DFT results

1. WCo (P-6m2), (11-20) surface, 5.4 Å film: DFT (r2SCAN) total magnetic moment per atom 0.7 μB/atom
2. Fe₆IrNi₃Ru₂ (No. 65): DFT (PBEsol) total magnetic moment per atom 1.3 μB/atom
3. Co₂Pd₄Si₃ (No. 38), (010) face, 15.5 Å film: DFT (PBEsol) total magnetic moment per atom 0.1 μB/atom
4. CoCu (No. 12), (100) face, 10.1 Å film: DFT (PBEsol) total magnetic moment per atom 0.8 μB/atom
5. RuCoAl2 (P4/mmm), (110) surface, 4.1 Å film: DFT (r2SCAN) total magnetic moment per atom 0.4 μB/atom
6. C14 Laves phase Co₂Ta: r2SCAN+rVV10 total magnetic moment per atom 1.0 μB/atom
7. NbO₄V (No. 119), (100) face, 3.9 Å film: DFT (PBE) total magnetic moment per atom 0.3 μB/atom
8. HfVO4, sheet: DFT (PBEsol) total magnetic moment per atom 0.2 μB/atom
9. NW, film with its surfaces parallel to the (112̄0) planes, about 7 Å thick, with Cr for the outermost W: DFT (PBE) total magnetic moment per atom 0.5 μB/atom
10. B2 NiMn (Pm-3m), (110) surface, 4.1 Å film: revPBE total magnetic moment per atom 2.2 μB/atom
11. Al₂CoNi (No. 123), (110) face, 6.1 Å film: DFT (PBE) total magnetic moment per atom 0.1 μB/atom
12. CoRu, film with its surfaces parallel to the (001) planes, about 12 Å thick, with Mn for the outermost Ru: optB88-vdW total magnetic moment per atom 0.7 μB/atom
13. Ag, film with its surfaces parallel to the (0001) planes, about 7 Å thick, with Ni for the outermost Ag: DFT (PBE) total magnetic moment per atom 0.4 μB/atom
14. CoFe (No. 65), (010) face, 8.0 Å film: DFT (PBEsol) total magnetic moment per atom 2.2 μB/atom
15. SSe₃SnV (No. 8), 2D form, 1 layer: DFT (PBE) total magnetic moment per atom 0.1 μB/atom
16. CdI2-type FeI₂, 2D form, 3 layers: r2SCAN+rVV10 (remark: not the ground state) total magnetic moment per atom 1.3 μB/atom
17. NiPtZn₂, film with its surfaces parallel to the (110) planes, about 9 Å thick ({101} on the underlying tetragonal axes), with Co for the outermost Ni: DFT (PBEsol) total magnetic moment per atom 0.2 μB/atom
18. CoMnSn (No. 194), (112̄0) face, 6.4 Å film: DFT (PBEsol) total magnetic moment per atom 1.3 μB/atom
19. Co₂Si (No. 62): DFT (PBE) total magnetic moment per atom 0.2 μB/atom
20. Al₂CoCu, film with its surfaces parallel to the (110) planes, about 10 Å thick: DFT (r2SCAN) total magnetic moment per atom 0.2 μB/atom
21. AlFe₃, film with its surfaces parallel to the (110) planes, about 8 Å thick, with Li for the outermost Fe: DFT (PBE) total magnetic moment per atom 0.8 μB/atom
22. Ni (Fm-3m), (111) surface, 12.2 Å film: DFT (PBE) total magnetic moment per atom 0.7 μB/atom
23. Te₄TiV (No. 10), 2D form, 2 layers: r2SCAN+D3(BJ) total magnetic moment per atom 0.3 μB/atom
24. H2NiO2 (P-3m1), sheet, 4 layers: HSE03 total magnetic moment per atom 0.4 μB/atom